Computed values

crystal & space group & case & functional & calculated bandgap energy [eV] \\
\hline
Cd3Y2O6 & R3m & - & evGW0@r2SCAN & 2.1 \\
Ag2B2SSe3 & C2 & C2 ordering, 50% unlike pairs & HSE06 & 2.7 \\
Sr4Hf3O10 & I4/mmm & under 15 GPa & PBEsol & 3.7 \\
KNaCdSnS4 & I-4 & +0.75% shear strain between [100] and [001] & r2SCAN & 2.5 \\
C4H3BrN2 & P21/c & - & HSE06+D3(BJ) & 4.5 \\
Hf3S & P6322 & - & HSE06 & 0.0 \\
MgMnSe2 & P-4m2 & - & QSGW & 3.5 \\
CrNi3 & Pmmm & +1.5% equibiaxial strain in (001) & r2SCAN & 0.0 \\
HgZn5S4Te2 & R3 & - & PBEsol & 0.6 \\
CsK2MnSe4 & I-42m & parallel magnetic moments & B1WC & 1.8 \\
C14H20MnN2O10 & P-1 & - & GW (G0W0@r2SCAN) & 4.9 \\
Be3CdHg3S7 & R3m & [0001] axis strained uniaxially by -0.5% & HSE06 & 1.3 \\
Sc6S2Se2Te5 & C2/m & at 1.5 GPa & M08-SO & 3.2 \\
CuPtI6 & C2/m & - & LDA & 0.0 \\
LiAgAl2Sn2Se8 & Imm2 & +1.5% [001] uniaxial strain, lateral dimensions fixed & HSE06 & 0.8 \\
CdZn2Se3 & P3m1 & - & HSE06 & 1.6 \\
Ta6CrOsRu4 & Immm & on the lattice of V6CrOsRu4 & HSE06 & 0.0 \\
K3CeAs2S8 & P21/c & constrained to the K3CeP2S8 lattice & HSE06 & 2.5 \\
ZrNbMo2Cr4C4 & I4mm & at 5 GPa & r2SCAN & 0.0 \\
PdSnTeSe3 & P21 & [010] axis strained uniaxially by +2% & LDA & 0.0 \\
InGaAlSb3 & P3m1 & - & PBEsol & 0.0 \\
MoPtAu & Cmmm & - & LDA & 0.0 \\
Nb6AgPd3 & Amm2 & - & PBEsol & 0.0 \\
RuPtAg2Al4 & P4mm & - & PBEsol+SOC & 0.0 \\
Zr2NbWS8 & Imm2 & - & LDA & 0.0 \\
Ni2GaSnAl & P2/m & - & HISS & 0.0 \\
LaPt2Al2 & P4/nmm & - & rev-vdW-DF2 & 0.0 \\
NiMnSb2O8 & Cmmm & - & TM & 0.3 \\
Li8Cu & I4/mmm & - & HSE06 & 0.0 \\
Cs3Cl2Br & P-6m2 & - & rSCAN & 5.0 \\
Li3BiTe4 & I4/mmm & - & vdW-DF3-opt1 & 0.0 \\
La6PAs5 & C2/m & +3% shear deformation between [001] and [010] & HSE06 & 0.0 \\